DFT results

## CoRhTa4 in P4/mcc, #124, Al-for-Co substitution (Al_{Co}), 1 of 4 replaced
MS-PBEl results
remark: doubtful: it includes the strain energy of another functional's geometry
substitution energy E_sub: 0.99 eV

## KGeH3 in Pm, Sn substituting for Ge, 1 in 6
PET-OMat-S (machine-learned potential) results
substitution energy E_sub: 0.39 eV

## AlRu4Ta3 in R-3m, #166, Nb-for-Ta substitution (Nb_{Ta}) (8-fold site), 1 of 12 replaced
PBEsol results
substitution energy E_sub: 0.21 eV

## ordered MoS0.5SeTe0.5 in Cm, #8, Sb-for-Te substitution (Sb_{Te}) (site 2 of 2), 1 of 4 replaced
rVV10 results
substitution energy E_sub: 1.07 eV

## Al2CIn in P63/mmc, #194, Ga-for-In substitution (Ga_{In}), 1 of 8 replaced
HSE06 results
substitution energy E_sub: -0.15 eV

## D88 Si3Zr5, Ta-for-Zr substitution (Ta_{Zr}) (8-fold site), 1 of 20 replaced
PBEsol results
substitution energy E_sub: 0.32 eV

## tribarium silicate (Ba3SiO5) in I4/mcm, #140, Ti-for-Ba substitution (Ti_{Ba}) (8-fold site), 1 of 12 replaced
r2SCAN+D3(BJ)-ATM+SOC results
substitution energy E_sub: 2.78 eV

## Bi2IrSc4 in C2/c, #15, Pt-for-Ir substitution (Pt_{Ir}), 1 of 4 replaced
PBEsol results
substitution energy E_sub: -0.44 eV

## Ga3Pt4Y2Zn in C222, #21, In-for-Ga substitution (In_{Ga}) (8-fold site), 1 of 9 replaced
SevenNet-0 (machine-learned potential) results
substitution energy E_sub: 0.40 eV

## ordered Cd0.5Hg0.5Te in I-42d, #122, Au-for-Cd substitution (Au_{Cd}), 1 of 8 replaced
HSE06 results
remark: doubtful: it includes the strain energy of another functional's geometry
substitution energy E_sub: 1.67 eV

## Zr2Si in I4/mcm, Pb substituting for Si, 1 in 8
PBEsol results
substitution energy E_sub: 2.27 eV

## NiAs-type aluminium phosphide, As-for-Al substitution (As_{Al}), 1 of 18 replaced
HSE06 results
remark: doubtful: it includes the strain energy of another functional's geometry
substitution energy E_sub: 1.77 eV